Calculated properties

HSE06 on r2SCAN geometries run on amorphous form of InGaZnO4, O atom (bonded to 3 In; 3.21 Å from the defect) at an O vacancy (charge 0; the missing O was bonded to 2 In, 1 Ga and 1 Zn; nearest metals In at 1.9 Å, Zn at 2.0 Å, Ga at 2.0 Å, In at 2.1 Å and Zn at 3.3 Å) (remark: such values missed their lab check; a learned potential made the glass) finished: C_Q(¹⁷O) = 4.60 MHz
HSE06 on r2SCAN+rVV10 geometries run on polar orthorhombic Pca2₁ Hf0.5Zr0.5O2 with Sr on an Hf site paired with a vacant O site at the 180° domain wall on (010), wall retaining the tetragonal pattern and polar-layer alignment and moving with O kept inside its cation tetrahedron, layer-by-layer cation order along [001], q = 0, defect at reduced coordinates (0, 0, 0) and (0.25, -0.25, 0.25) of the nonpolar parent structure, 3-fold oxygen site, 53 Å² of wall per defect (remark: not checked against measurements; the defect partly reverses its neighbours; the defect changes its form as the wall passes; a layer can be half reversed, so the wall's places are only nominal; the wall slides freely from some places; a lower form on the path isn't counted; a well on the path isn't counted; an upper bound) finished: highest overall energy barrier for domain-wall motion past the defect in the easier direction = 0.651 eV, ΔE_barrier for the DW to pass the defect, overall, harder direction = 1.647 eV
detailed balance with unit sticking on optB88-vdW//rev-vdW-DF2 run on H2/CoSi2(110) with mixed Co/Si termination (remark: the same calculation in rev-vdW-DF2 missed its lab check on binding energies) finished: log₁₀ of the desorption rate coefficient in s⁻¹ at 200 °C = 11.6, log₁₀ of the desorption rate coefficient in s⁻¹ at 300 °C = 12.1, log₁₀ of the desorption rate coefficient in s⁻¹ at 400 °C = 12.4
DFT-PBEsol run on LuNi4Sn [F-43m], r2SCAN structure finished: Sharvin conductance per unit area through the (001) plane = 0.456 ×10¹⁵ S/m², Sharvin conductance per unit area through the (110) plane = 0.480 ×10¹⁵ S/m², Sharvin conductance per unit area through the (111) plane = 0.486 ×10¹⁵ S/m²
DD-RSH-CAM run on m-hafnium oxide, Ag incorporated on the Hf sublattice finished: luminescence band width at 300 K for capture of a hole by the defect with charge -3 = 0.71 eV
r2SCAN+rVV10 run on w-AlN:Lu with Lu at 16.7% of cation sites, (0001) layer, -1% biaxial strain, one quasi-random Al40Lu8N48 structure, lowest polarization-inversion path found with no constraint on the path, 48 formula units finished: volume per cation site at the transition state = 22.77 Å3, c/a ratio at the transition state = 1.643, calculated bandgap energy (at the transition state) = 3.60 eV
r2SCAN + defect scattering theory run on rhodium aluminide (RhAl) [Pm-3m, #221], Co incorporated on the Rh sublattice (remark: not checked against measurements; it's magnetic in only some functionals) finished: specific residual resistivity (dilute limit) = 4.66 μΩ cm per at.%
PBEsol on rescaled r2SCAN geometries run on tantalum (Ta) [Im-3m, #229], suspended 1.52 nm diameter [100]-oriented nanowire, 33 atoms per unit cell, T = 300 K, transport along the wire axis (remark: not checked against measurements; a slightly lower magnetic state may exist) finished: Sharvin conductance at a Fermi-level offset of -0.2 eV = 26.8 G₀, Sharvin conductance at a Fermi-level offset of -0.1 eV = 24.6 G₀, Sharvin conductance at a Fermi-level offset of +0.1 eV = 26.2 G₀, Sharvin conductance at a Fermi-level offset of +0.2 eV = 25.0 G₀
harmonic transition-state theory on RPBE//rev-vdW-DF2 run on surface-mediated loss of the CH3N(CH3)CH2CHN(CH3)CH3 ligand, Co(CH3N(CH3)CH2CHN(CH3)CH3)* → Co* + CH3N(CH3)CH2CHN(CH3)CH3*, on Al/Co-terminated CoAl(110) finished: log10(kf/s⁻¹) at 200 °C = -5.1, log10(kf/s⁻¹) at 300 °C = -2.1, log10(kf/s⁻¹) at 400 °C = -0.1
LC-ωPBE-D3(BJ)/SMD//B3LYP-D4 run on aqueous cleavage of the Si-F bond of Si(SiH3)3-F (a cluster model of silicon after a halogen's etch) by HO2⁻ (keeping its O-O bond), extra explicit waters: 3, etchant: 1 M, mechanism: associative (remark: this method missed its lab check) finished: effective activation Gibbs energy at 25 °C (maximum rise above the lowest preceding minimum, reactants and off-path minima included) = 46.4 kJ/mol, log10 of the Eyring rate constant per bond (s⁻¹) at 25 °C and 1 M etchant = 4.7
transition-state theory on ωB97M-V//r2SCAN+rVV10 run on a-SiO2 with an OH site density of 4.1 sites/nm², reaction Hhfac → hfac* + H* (by O-H scission, opening one of the surface's Si-O bonds; Hhfac = hexafluoroacetylacetone (enol)), surface cell area 1.45 nm², p = 10 Pa (remark: r2SCAN+rVV10 missed its lab check on sticking probabilities; one patch of a glass that a learned potential made; the product can fall back, so it assumes a further step that takes 1 s; the slab has a lower form; with estimated vibrations) finished: log10 of the net rate per site in s⁻¹ at 150 °C, ignoring competing reactions = -10.7, log10 of the net rate per site in s⁻¹ at 250 °C, ignoring competing reactions = -11.8, log10 of the net rate per site in s⁻¹ at 350 °C, ignoring competing reactions = -12.6, log10 of the net rate per site in s⁻¹ at 450 °C, ignoring competing reactions = -13.1
RPBE on rev-vdW-DF2 geometries run on Nb/1H-NbS2 monolayer with one upper-face S monovacancy (one Nb atom, no substrate) (remark: the same calculation in r2SCAN+rVV10 missed its lab check) finished: adsorption energy at the most stable site, relative to the isolated atom (positive = bound) = 5.89 eV, relative energy of the permeation transition state (reference: isolated atom) = -4.35 eV, energy at the most stable site relative to an adatom on the pristine sheet = 0.47 eV, energy of the penetration transition state referenced to the adatom on the pristine sheet = 2.01 eV